Computed values

- BaAg3AuCd in P-6m2, spin-orbit: if heavy: the Boltzmann equation for a metal (r2SCAN, scaled by Ziman's formula, with PBEsol's spin-orbit correction) r2SCAN Ziman electron-phonon resistivity at 77 K, SOC-corrected where applicable 4.71 uOhm cm
- orthorhombic Hf3SiN in Cmcm: the Boltzmann equation for a metal (r2SCAN, scaled by Ziman's formula, with PBEsol's spin-orbit correction) r2SCAN Ziman electron-phonon resistivity at 77 K, SOC-corrected where applicable 4.06 uOhm cm
- hexagonal ordered Hf0.4Zr0.6B2 in P6/mmm, spin-orbit: if heavy: the Boltzmann equation for a metal (r2SCAN, scaled by Ziman's formula, with PBEsol's spin-orbit correction) r2SCAN Ziman electron-phonon resistivity at 77 K, SOC-corrected where applicable 0.33 uOhm cm
- orthorhombic LuNiSi3 in Cmmm, spin-orbit: if heavy: the Boltzmann equation for a metal (r2SCAN, scaled by Ziman's formula, with PBEsol's spin-orbit correction) r2SCAN Ziman electron-phonon resistivity at 77 K, SOC-corrected where applicable 3.27 uOhm cm
- cubic Li2PtSi in F-43m, spin-orbit: if heavy: the Boltzmann equation for a metal (r2SCAN, scaled by Ziman's formula, with PBEsol's spin-orbit correction) r2SCAN Ziman electron-phonon resistivity at 77 K, SOC-corrected where applicable 1.66 uOhm cm
- Mo4P3Te2 in R3m, spin-orbit: if heavy: the Boltzmann equation for a metal (r2SCAN, scaled by Ziman's formula, with PBEsol's spin-orbit correction) r2SCAN Ziman electron-phonon resistivity at 77 K, SOC-corrected where applicable 2.89 uOhm cm
- cubic ScIrSb in F-43m, spin-orbit: if heavy: the Boltzmann equation for a metal (r2SCAN, scaled by Ziman's formula, with PBEsol's spin-orbit correction) r2SCAN Ziman electron-phonon resistivity at 77 K, SOC-corrected where applicable 5.79 uOhm cm
- Pd4Au4Sb in I4/mmm, spin-orbit: if heavy: the Boltzmann equation for a metal (r2SCAN, scaled by Ziman's formula, with PBEsol's spin-orbit correction) r2SCAN Ziman electron-phonon resistivity at 77 K, SOC-corrected where applicable 3.87 uOhm cm
- tetragonal Ca2Pd2Pt2P3 in I-4m2: the Boltzmann equation for a metal (r2SCAN, scaled by Ziman's formula, with PBEsol's spin-orbit correction) r2SCAN Ziman electron-phonon resistivity at 77 K, SOC-corrected where applicable 8.65 uOhm cm
- hexagonal Sc2AsTe in P6_3/mmc, spin-orbit: if heavy: the Boltzmann equation for a metal (r2SCAN, scaled by Ziman's formula, with PBEsol's spin-orbit correction) r2SCAN Ziman electron-phonon resistivity at 77 K, SOC-corrected where applicable 3.27 uOhm cm
- La5BiTe4 in I4/mmm: the Boltzmann equation for a metal (r2SCAN, scaled by Ziman's formula, with PBEsol's spin-orbit correction) r2SCAN Ziman electron-phonon resistivity at 77 K, SOC-corrected where applicable 7.00 uOhm cm
- orthorhombic HfCoAl2 in Cmcm: the Boltzmann equation for a metal (r2SCAN, scaled by Ziman's formula, with PBEsol's spin-orbit correction) r2SCAN Ziman electron-phonon resistivity at 77 K, SOC-corrected where applicable 4.16 uOhm cm
- Li3BiTe in P4/nmm, spin-orbit: if heavy: the Boltzmann equation for a metal (r2SCAN, scaled by Ziman's formula, with PBEsol's spin-orbit correction) r2SCAN Ziman electron-phonon resistivity at 77 K, SOC-corrected where applicable 16.86 uOhm cm
- rhombohedral WB2 in R-3m, spin-orbit: if heavy: the Boltzmann equation for a metal (r2SCAN, scaled by Ziman's formula, with PBEsol's spin-orbit correction) r2SCAN Ziman electron-phonon resistivity at 77 K, SOC-corrected where applicable 0.84 uOhm cm
- Hf2CN in P4/mmm, spin-orbit: if heavy: the Boltzmann equation for a metal (r2SCAN, scaled by Ziman's formula, with PBEsol's spin-orbit correction) r2SCAN Ziman electron-phonon resistivity at 77 K, SOC-corrected where applicable 1.33 uOhm cm
- orthorhombic VWC in P2_12_12, spin-orbit: if heavy: the Boltzmann equation for a metal (r2SCAN, scaled by Ziman's formula, with PBEsol's spin-orbit correction) r2SCAN Ziman electron-phonon resistivity at 77 K, SOC-corrected where applicable 4.20 uOhm cm
- hcp Hf: the Boltzmann equation for a metal (r2SCAN, scaled by Ziman's formula, with PBEsol's spin-orbit correction) r2SCAN Ziman electron-phonon resistivity at 77 K, SOC-corrected where applicable 6.26 uOhm cm
- Sc3BiSb2 in P63/mmc: the Boltzmann equation for a metal (r2SCAN, scaled by Ziman's formula, with PBEsol's spin-orbit correction) r2SCAN Ziman electron-phonon resistivity at 77 K, SOC-corrected where applicable 4.15 uOhm cm
- rhombohedral PtTe in R-3m, spin-orbit: if heavy: the Boltzmann equation for a metal (r2SCAN, scaled by Ziman's formula, with PBEsol's spin-orbit correction) r2SCAN Ziman electron-phonon resistivity at 77 K, SOC-corrected where applicable 3.09 uOhm cm
- tetragonal ordered CuTe0.25S0.75 in I-42m, spin-orbit: if heavy: the Boltzmann equation for a metal (r2SCAN, scaled by Ziman's formula, with PBEsol's spin-orbit correction) r2SCAN Ziman electron-phonon resistivity at 77 K, SOC-corrected where applicable 7.97 uOhm cm
- tetragonal Sc5Sb4Se in I4/m, spin-orbit: if heavy: the Boltzmann equation for a metal (r2SCAN, scaled by Ziman's formula, with PBEsol's spin-orbit correction) r2SCAN Ziman electron-phonon resistivity at 77 K, SOC-corrected where applicable 3.06 uOhm cm
- alpha-Ta2C in P-3m1, spin-orbit: if heavy: the Boltzmann equation for a metal (r2SCAN, scaled by Ziman's formula, with PBEsol's spin-orbit correction) r2SCAN Ziman electron-phonon resistivity at 77 K, SOC-corrected where applicable 3.45 uOhm cm
- hexagonal TiWC2 in P6_3/mmc, spin-orbit: if heavy: the Boltzmann equation for a metal (r2SCAN, scaled by Ziman's formula, with PBEsol's spin-orbit correction) r2SCAN Ziman electron-phonon resistivity at 77 K, SOC-corrected where applicable 2.32 uOhm cm
- rhombohedral RhPd2Sn4 in R-3m, spin-orbit: if heavy: the Boltzmann equation for a metal (r2SCAN, scaled by Ziman's formula, with PBEsol's spin-orbit correction) r2SCAN Ziman electron-phonon resistivity at 77 K, SOC-corrected where applicable 2.41 uOhm cm